[RPBE//r²SCAN+rVV10] α-cristobalite SiO2(101) surface with a single-silanol density of 4.9 nm⁻², reaction O-Mn(C5H5)* + H2 → O-MnH* + CpH (co-reactant's ligand exchange; following O-H* + MnCp2 → O-Mn(C5H5)* + CpH; the grafted Mn is bonded to one O and one OH of the surface), slab model with a 1.63 nm² lateral cell (remark: r2SCAN+rVV10 missed its lab check on barriers; a lower path may exist; a second program differs on some of this step's energies; the reference surface isn't in its lowest form; the reference surface relaxed to a lower form): activation barrier from the adsorbed state = 1.01 eV, transition state energy with respect to the isolated reactants = 1.09 eV, barrier for the back reaction of the adsorbed products = 0.58 eV, overall kinetic barrier for reaction and desorption (largest cumulative climb between any state and a later one) = 1.09 eV